{"compound": "Sc₂RuIr", "space_group": "P4/mmm", "method": "r2SCAN", "formation enthalpy [eV atom⁻¹]": -0.89}